Computed values

compound  symmetry  case  theory  remark  result
monoclinic SnGeBi4S8  C2/m  sheet, layer count 2  r²SCAN+rVV10  -  ionization potential (IP) 6.13 eV
tetragonal Ru2Al3  I4/mmm  -  PBE  -  unit cell dimension a 3.105 angstrom; lattice parameter c 14.37 angstrom; density 6.787 g/cm³; mean NN distance 2.562 angstrom; minimum distance between any two atoms 2.535 angstrom
rhombohedral InAlCTe (11-20)  R3m  5.3 Å thick layer  PBE+D4  doubtful: it includes the strain energy of another functional's geometry  γ_surf 0.70 J m⁻²
orthorhombic NbW2Mo3 (010)  Amm2  4.5 Å thick layer  PBEsol  -  workfunction 4.31 eV
monoclinic Hf3Zr2N5  C2/m  -  LDA  -  D(E) averaged from about 0.4 eV below to about 0.4 eV above EF 0.319 states/eV per atom
WMoIrCo4Cu  Pm  -  PET-OMat-S (machine-learned potential)  -  shear sound speed (polycrystalline) 2.947 km s⁻¹; elastic Debye temperature θD 423.6 K
InGaO3 II  -  neutral vacancy on the In sublattice (V_In), 30-atom supercell, elemental reference states  PBEsol  -  formation energy 9.12 eV
monoclinic Hf2Nb2CN3  Pm  Ta incorporated on the Nb sublattice (Ta_Nb) (next to 2 C and 4 N), 1 in every 8 substituted  PET-OMat-S (machine-learned potential)  -  ΔE_sub -0.08 eV
Ge4S2TeSe  Cm  -  rev-vdW-DF2  -  direction-averaged hole mass mh (harmonic mean) 0.936 m0; ΔH_mix relative to Ge2SSe (Pmc21) and Ge2STe (Pmc21) 7.545 meV per atom
monoclinic Mo4S2SeTe5  Pm  neutral vacancy on the Te sublattice (V_Te) (site 4 of 5), 24-atom supercell, elemental reference states  rVV10  doubtful: it includes the strain energy of another functional's geometry  formation energy 1.76 eV
Ge3N4  -  (0001) film, about 8 Å thick, with Sb for the outermost N  PBEsol  -  theoretical minimum direct energy gap 0.711 eV
tetragonal SnPb5O8  P4_22_12  -  r2SCAN  -  effective mass of electrons 0.39 m0